the reaction HCOOH* → HCO* + OH* on Rh(211) precovered with 1.7 (Cp) per nm², 1.78 nm² cell
functional: harmonic transition-state theory on rev-vdW-DF2
remark: this method missed its lab check on clean surfaces' barriers; the search may have missed a lower arrangement of the layer; any barrier to entering the layer is left out
log10(sr) at 300 °C, with sr the reactive sticking coefficient without blocking by the layer: -1.3